Formula, Symmetry, Functional, Bulk modulus B0 [GPa]
Na3LiSi3B9, R-3m, r2SCAN meta-GGA, 79